Calculated properties

| Formula | Space group | Case | Functional | Result |
|---|---|---|---|---|
| ordered Si0.5Sn0.5 | No. 187 | - | HSEsol | computed lowest direct bandgap 0.628 eV |
| C6Si5Sn | No. 157 | - | r2SCAN meta-GGA | heat of formation -0.14 eV per atom |
| Br2ClI3Rb2Zr | No. 8 | - | r2SCAN meta-GGA | average volume per atom 39.2 Å3/atom |
| molybdenum mononitride | No. 194 | +1% uniaxial strain along [0001] | HSE12s | DOS within ~0.2 eV of EF 0.270 states/eV per atom; E(ε) − E(0) 2.172 meV atom⁻¹; axial stress under uniaxial loading (tensile positive) 7.514 GPa |